orthorhombic Sc$_3$CSb (Cmmm) by r2SCAN → states at Fermi level with spin-orbit coupling 0.50 per eV per atom
SrIrGa2 (R-3m) by r2SCAN → states at Fermi level with spin-orbit coupling 0.35 per eV per atom
tetragonal Mg$_5$PdAu$_4$ (P4/mmm) by r2SCAN → states at Fermi level with spin-orbit coupling 0.27 per eV per atom
monoclinic In$_3$Bi$_2$ (C2/c) by r2SCAN+rVV10 → states at Fermi level with spin-orbit coupling 0.41 per eV per atom